With HSE06, we obtain for InTiSc<sub>2</sub> (P4/mmm) an elastic Debye temperature of 348.6 K.
With PBEsol, we obtain for VAg<sub>3</sub>SSe<sub>3</sub> (R3m) (remark: doubtful) an electron effective mass of 3.76 m_e.
With r²SCAN+rVV10, we obtain for ordered GeSe<sub>0.5</sub>Te<sub>0.5</sub> (Pmn2<sub>1</sub>) a hole mass (harmonic mean over directions) of 0.215 m_e.
Calculations on a sheet of ZrSe2 (on the lattice of ZrS2) with HSE06 yield an ionization potential of 5.84 eV.
With PBEsol, we obtain for Pd<sub>2</sub>Ge (P6<sub>3</sub>/mmc) a density of states within about 0.2 eV of the Fermi level of 0.511 states/eV per atom.
Calculations on Cr3Re4 (I4/mmm) with MGGAC yield a density of states within about 0.2 eV of the Fermi level of 0.911 states/eV per atom.
With WC, we obtain for Al<sub>4</sub>NiPt<sub>2</sub>Ir (Cmmm) a density of states within about 0.2 eV of the Fermi level of 0.348 states/eV per atom.
Calculations on TiGeO4 (C2/m) (C2/m order with 75% unlike pairs) with HSE06 yield a median energy of the optical transitions of 8.763 eV.
Calculations on LaCaSe<sub>2</sub> (P4/mmm) with PBEsol yield a volume of 26.5 Å³/atom.
Calculations on SnTi<sub>2</sub>PbO<sub>6</sub> (Amm2) (uniaxially strained by -1.5% along [100]) with DD-r²SCANH yield a calculated smallest direct gap of 2.938 eV.
Calculations on MoP<sub>2</sub> (C2/m) with rev-vdW-DF2 yield a density of states within about 0.2 eV of the Fermi level of 0.247 states/eV per atom.
Calculations on Rh<sub>5</sub>Ti (Cmmm) with WC (remark: doubtful: it includes the strain energy of another functional's geometry) yield a formation energy of -0.42 eV/atom.
Calculations on SnNb<sub>2</sub>Ti (P4<sub>2</sub>/mmc) with r²SCAN yield a lattice constant a of 5.246 Å, a lattice constant c of 5.353 Å, a density of 7.944 g/cm³ and a mean distance to the nearest neighbour of 2.682 Å.
Calculations on Co2Fe5Pd (Imm2) with r²SCAN (remark: doubtful: it includes the strain energy of another functional's geometry) yield a formation energy of 0.13 eV/atom.
With r²SCAN, we obtain for BeCd<sub>2</sub>S<sub>2</sub>Se (Imm2) a density of 4.684 g/cm³, a mean distance to the nearest neighbour of 2.280 Å, a lattice constant a of 3.946 Å, a lattice constant b of 11.77 Å, a lattice constant c of 5.754 Å and a mean distance from the Be site to its 4 nearest neighbours of 2.209 Å.
With HSE06, we obtain for CoTaSc (P4/nbm) (remark: doubtful: it includes the strain energy of another functional's geometry) a formation energy of 0.03 eV/atom.
Calculations on Na4WO5 (I4) with PBEsol yield a calculated band gap of 3.65 eV.
Calculations on stannite HgCu<sub>2</sub>GeS<sub>4</sub> (biaxially strained by +2% in the (100) plane) with r²SCAN+D3(BJ)-ATM+SOC yield an energy relative to the unstrained cell of 3.858 meV/atom and a mean in-plane stress, positive in tension of 1.562 GPa.
Calculations on ordered Cd<sub>0.5</sub>Zn<sub>0.5</sub>S (P3m1) with PET-OMAD-S+D3(BJ) (machine-learned potential) yield a volume of 21.3 Å³/atom.
With PBEsol, we obtain for ordered In<sub>0.8</sub>Al<sub>0.2</sub>P<sub>0.4</sub>Sb<sub>0.6</sub> (C2) ([001], [010] shear strain component = +3.6%) (remark: doubtful: the gap is so narrow that the bands may be inverted) a hole mass (harmonic mean over directions) of 0.069 m_e.
With PET-OMat-S (machine-learned potential), we obtain for IrCo<sub>2</sub>Nb (Fm-3m) a formation energy of -0.02 eV/atom.
With r²SCAN, we obtain for Rh<sub>8</sub>Mo (I4/mmm) a formation energy of -0.14 eV/atom.
Calculations on Sn<sub>2</sub>NiMgO<sub>6</sub> (R3) (ferromagnetic order) with r²SCAN50 yield a calculated band gap of 7.81 eV.
With r²SCAN+SOC, we obtain for NiPd<sub>2</sub> (P-3m1) a magnetic moment of 0.55 μB/atom.